Computed values

| Crystal | Space group | Theory | Remark | Excess enthalpy over a mechanical mixture of I-42m K2MgGeSe4 and I-42m K2MgGeS4 [meV per atom] |
|---|---|---|---|---|
| MgK2GeSe3S | Cm | HSE06 hybrid DFT | doubtful: it includes the strain energy of another functional's geometry | 3.128 |